Ni2Ba2Ge2N (space group C2/m)
functional: r2SCAN
elastic constant (C46): 8.7 GPa

BaLaGa (space group P4/nmm)
functional: r2SCAN
elastic constant (C11): 45.8 GPa
elastic constant (C12): 3.1 GPa
elastic constant (C13): 21.3 GPa
elastic constant (C33): 52.2 GPa
elastic constant (C44): 11.0 GPa
elastic constant (C66): 14.8 GPa

GaRb3F6 (space group P-1)
functional: r2SCAN
elastic constant (C24): -1.0 GPa
elastic constant (C25): -3.7 GPa
elastic constant (C26): -6.2 GPa
elastic constant (C34): -7.5 GPa
elastic constant (C35): -4.6 GPa
elastic constant (C36): -1.9 GPa

BiLaS (space group I4/mmm)
functional: r2SCAN+rVV10
elastic constant (C11): 130 GPa
elastic constant (C12): 64.3 GPa
elastic constant (C13): 24.9 GPa
elastic constant (C33): 127 GPa
elastic constant (C44): 31.4 GPa
elastic constant (C66): 65.5 GPa